Calculated properties

Calculations on AlBiO<sub>2</sub>S (space group P4mm) with AFQMC yield a cohesive energy of 4.793 eV/atom.

With AFQMC, we obtain for zinc metasilicate (space group Amm2) a cohesive energy of 5.310 eV/atom.